Simulation summary

OH-bearing amorphous InGaZnO4 in reconstructed form, with OH exchanged for Cl at 5.2 per nm², recoil ejection of GaCl from the surface, kick along the outward normal to the group GaCl as a whole with ligands that it shared with its neighbours, which has 3 Ga-O and 1 Cl-In bonds to the surface and whose Ga lies 3.27 Å below the highest atom, 1.16 nm² cell at 0 K by r²SCAN molecular dynamics (remark: not checked against measurements; a learned potential made the glass) => estimated outward kinetic energy of the ejected GaCl after a recoil of 15.49 eV 1.60 eV